Computed values

- monoclinic Zn2Ba2ClF7 [P2_1/m]: DFT-r2SCAN net magnetic moment 0.00 μB/atom
- tetragonal Lu2NI2F(001) [P-4m2]: r2SCAN+rVV10 surface energy 0.14 J/m2
- tetragonal CdK2SiO4 [I-4]: DFT-HSE06 theoretical band gap 4.40 eV
- MAX-phase InZr2N: DFT-r2SCAN density 7.40 g/cm³, energy above competing phases -18 meV/atom, cohesive energy 5.87 eV/atom, states at Fermi level 0.40 per eV per atom; vs lab value: density 7.53 g/cm³ (theoretical density from lattice parameters)
- GaAs:Be ([Be] = 10^18.5 cm⁻³, growth temperature 850 °C, anion share 0.5): VASP (PBEsol) log10 of the holes per cm³ 18.50, supersaturation -1.01 eV
- HF/trifluoroacetic acid at 255 °C and 7000 Pa: our DFT code (PBE-D3) (remark: the pressure is the additive's, beside 1,000 Pa of HF) helper's saddle energy on nitride -0.64 eV, helper's share of the nitride's rate 0.89, helper's saddle energy on oxide 0.03 eV, log10 of the nitride's etch rate in nm/min 0.44, log10 of the selectivity for nitride 3.82
- orthorhombic OsRe(100) [Pmma]: DFT-r2SCAN surface energy 3.04 J/m2
- C in Si(001) (Δμ_Sb = −0.45 eV): VASP (PBE) surface energy 0.769 J/m², clearing potential -0.906 eV, distance to a phase boundary 0.45 eV, segregation energy 0.154 eV